With HSE06 hybrid DFT, we obtain for Pt on Al's site in wurtzite AlN (P63mc) (charge -2, spin 1/2, about C1 symmetry, nucleus: Al with 4 N at 1.80 to 1.91 Å, 3.0 Å from the atom with the most spin) (remark: the isotropic part lacks core polarization) a principal ²⁷Al hyperfine value (smallest in size) of 16.6 MHz, a principal ²⁷Al hyperfine value (middle in size) of 17.1 MHz and a principal ²⁷Al hyperfine value (largest in size) of 21.7 MHz. Calculations on Zr replacing Al complexed with Zr replacing Al in α-Al₂O₃ (R3̄c) (charge -1, spin 1/2, about Ci symmetry, nucleus: Al with 6 O at 1.74 to 2.05 Å, 3.33 Å from the atom with the most spin, mean of 2 alike) with HSE06 hybrid DFT (remark: the isotropic part lacks core polarization) yield a principal ²⁷Al hyperfine value (smallest in size) of 16.6 MHz, a principal ²⁷Al hyperfine value (middle in size) of 16.7 MHz and a principal ²⁷Al hyperfine value (largest in size) of 19.9 MHz.